NiSi (nickel monosilicide) in Pnma, structure type MnP, b < a < c, biaxial tension with ε_xx = ε_yy and σ_zz = 0, z ⊥ (010) / r2SCAN / volume change (at 16% biaxial strain): 7.3 % / volume change (at 17% biaxial strain): 8.4 % / volume change (at 17.6% biaxial strain): 9.0 % / volume change (at 18% biaxial strain): 9.5 % / volume change (at 18.5% biaxial strain): 10.1 % / volume change (at 19% biaxial strain): 10.9 %
MgO in Fm-3m, in tension along [110], other stresses relaxed / r2SCAN / volume change (at 1% tensile strain): 0.7 % / volume change (at 2.5% tensile strain): 1.6 % / volume change (at 5% tensile strain): 3.4 % / volume change (at 7.5% tensile strain): 5.1 % / volume change (at 10% tensile strain): 7.0 % / volume change (at 12.5% tensile strain): 8.9 %
RuAl (ruthenium monoaluminide) in Pm-3m, under uniaxial compression along [100], all other stress components relaxed / r2SCAN / volume change (at 0.8% compressive strain): -0.3 % / volume change (at 2% compressive strain): -0.7 % / volume change (at 4% compressive strain): -1.4 % / volume change (at 6% compressive strain): -2.2 % / volume change (at 8% compressive strain): -3.0 % / volume change (at 10% compressive strain): -3.8 %
W (wolfram) in Im-3m, shear plane (112), shear direction [11-1], remaining stresses zero / r2SCAN / volume change (at 1.4% shear strain): 0.0 % / volume change (at 3.5% shear strain): 0.1 % / volume change (at 7% shear strain): 0.2 % / volume change (at 10.5% shear strain): 0.5 % / volume change (at 14% shear strain): 0.9 % / volume change (at 17.5% shear strain): 1.4 %
Mo in Im-3m, in tension along [210], other stresses relaxed / r2SCAN / volume change (at 13.4% tensile strain): 5.4 % / volume change (at 15% tensile strain): 5.7 % / volume change (at 17.5% tensile strain): 5.8 %
CeO2 (ceric oxide) in Fm-3m, fluorite, sheared on the (111) plane in the [11-2] direction, all other stresses relaxed to zero / r2SCAN (remark: past the first instability in r2SCAN) / volume change (at 21% shear strain): 2.7 % / volume change (at 24.5% shear strain): 3.7 % / volume change (at 28% shear strain): 5.0 % / volume change (at 31.5% shear strain): 6.8 % / volume change (at 35% shear strain): 10.0 %
Al (aluminium) in Fm-3m, tensile axis ∥ [111], all other σ_ij = 0 / r2SCAN / volume change (at 15% tensile strain): 9.3 %
InP in F-43m, in tension along [100], other stresses relaxed / r2SCAN / volume change (at 15% tensile strain): 5.5 % / volume change (at 17.5% tensile strain): 6.7 % / volume change (at 20% tensile strain): 8.1 % / volume change (at 22.5% tensile strain): 9.5 % / volume change (at 25% tensile strain): 11.0 % / volume change (at 27.5% tensile strain): 12.4 %
Ge (germanium) in Fd-3m, under uniaxial compression along [111], all other stress components relaxed / r2SCAN / volume change (at 20% compressive strain): -9.1 %
Ga2O3 (gallium sesquioxide) in C2/m, beta gallium oxide type, a longest, b shortest, beta = 104 deg, shear loading on (001) parallel to [010], all other strains free to relax / r2SCAN / volume change (at 14% shear strain): 3.4 %
AlN (aluminium nitride) in P6_3mc, wurtzite, uniaxial tension along [10-10], all other stress components relaxed / r2SCAN / volume change (at 15% tensile strain): 7.2 % / volume change (at 15.6% tensile strain): 6.4 %
NiAl (nickel monoaluminide) in Pm-3m, constant hydrostatic P = 8 GPa, tension ∥ [100], other σ_ij relaxed, σ and ε referenced to the state under P alone / r2SCAN (remark: past the first instability in r2SCAN) / volume change (at 70% tensile strain): 29.6 %